DFT results

Calculations on NiPdCo (space group I4mm) with PET-OMat-S (machine-learned potential) yield a formation enthalpy of 0.02 eV per atom. With HSE06, we obtain for a 2D sheet of Bi2PCl2I (space group Pmn21) (2L) an electron affinity χ of 3.86 eV.